{"formula": "InGaZnO₄ in the amorphous phase", "case": "O atom (of a hydroxyl; neighbours Ga at 1.96 Å (which has 4 O), Zn at 2.03 Å (4 O), Zn at 2.32 Å (4 O); H at 0.974 Å; 0.97 Å from the defect) at an O vacancy holding two H (charge +2; as one H on metal and a hydroxyl; the missing O was bonded to 1 Ga and 3 Zn; nearest metals Zn at 1.8 Å, Zn at 1.9 Å, Zn at 2.7 Å, Ga at 3.1 Å and In at 3.4 Å)", "xc": "HSE06 on r²SCAN geometries", "remark": "such values missed their lab check; a learned potential made the glass; the sign means little, as η is near 1", "¹⁷O quadrupole coupling constant (C_Q) [MHz]": -5.41, "EFG asymmetry parameter η": 0.92}